Simulation summary

| Compound | Symmetry | Functional | Result |
|---|---|---|---|
| tetragonal RhNi$_{4}$Al$_{5}$ | P4/mmm | PET-OMat-S (machine-learned potential) | softest optical mode frequency at q = 0 (negative if unstable) 86.94 cm^-1 |
| tetragonal ordered CdS$_{0.25}$Se$_{0.75}$ | P$\bar{4}$m2 | PBEsol | formation energy -0.58 eV atom⁻¹ |